Calculated properties

When the C_{i}-Mg_{Si} complex in 4H-carborundum (4H polytype, charge +1, spin 1/2, on the quasi-cubic site of Si, about Cs symmetry, nucleus: Si with 4 C at 1.88 to 1.91 Å, 2.39 Å from the atom with the most spin) is calculated with r²SCAN on HSE06 geometries (remark: the isotropic part lacks core polarization), the Fermi-contact hyperfine coupling a for silicon-29 is -60.0 MHz and the axial spin-dipolar term b of the ²⁹Si A-tensor (A∥ = a_iso + 2b) is -4.15 MHz.